First-principles data

Compound, Case, Theory, Remark, Result
amorphous Ga-Zn-O with Ga:Zn = 5:1, "Ga atom (bonded to 4 O at 1.84 to 1.89 Å), melt-quench model no. 6, without defects", LAK on r²SCAN geometries, such values missed their lab check; a learned potential made the glass, C_Q (e²qQ/h) of ⁷¹Ga 16.2 MHz
dissociation of adsorbed Al(CH2CHCH2)(C2H5) into adsorbed Al(CH2CHCH2) and C2H5 on the Al-terminated Ni2Al3(10-11) surface, -, rev-vdW-DF2, this method puts whole depositions too far uphill, ΔEr (each adsorbed species calculated separately) -0.16 eV